Simulation summary

Within PET-OMat-S (machine-learned potential), the (11-20) face of CaTiSb2 (space group R3m) (t_film = 4.0 Å) is found to have a surface energy σ of 0.52 J/m2. The (1 1 0) face of HfZr3Au2 (space group P4mm) (t_film = 4.6 Å) was studied in PBEsol, where its surface energy σ equals 1.84 J/m2. Within WC, the (11-20) face of Y3Sc2 (space group R-3m) (t_film = 3.4 Å) (remark: doubtful: it includes the strain energy of another functional's geometry) is found to have a surface energy σ of 1.44 J/m2. The (110) surface of Sc5IrPt4 (space group P4/mmm) (9.3 Å film) was studied in r²SCAN, where its surface energy σ equals 1.36 J/m2.